crystal	symmetry	case	method	result
half-Heusler CoHfSb	#216	for T = 600 K	DFT-r2SCAN	third-order anharmonic force in classically sampled thermal configurations as a percent of the harmonic force 16; four-phonon scattering as a percentage of all scattering of heat-carrying phonons 6; Wigner coherence term as a percentage of total κL 1
Sr₂BN₂Cl	#62	CB electrons	r²SCAN + spin-orbit coupling	thermoelectric power at 300 K and a carrier density of 1e+18 cm⁻³ -384 μV/K; thermoelectric power at 300 K and a carrier density of 1e+19 cm⁻³ -196 μV/K; thermoelectric power at 300 K and a carrier density of 1e+20 cm⁻³ -59 μV/K
BaP3	C2/m	at 300 K	r²SCAN+rVV10	κL along a 2.8 W m-1 K-1; lattice thermal conductivity along the b axis 2.5 W m-1 K-1; c-axis lattice thermal conductivity 3.3 W m-1 K-1
SrBi2Ta2O9	Cmc21	-	r²SCAN+rVV10 and r²SCAN	longitudinal piezoelectric e constant maximised over direction 0.88 C m⁻²; maximum longitudinal piezoelectric strain coefficient 19.2 pC/N; largest piezoelectric shear constant d 46.9 pC/N; absolute value of the hydrostatic piezoelectric charge coefficient 4.6 pC/N; longitudinal piezoelectric g constant maximised over direction 66.8 mV m/N; max. coupling kt² 3.2 %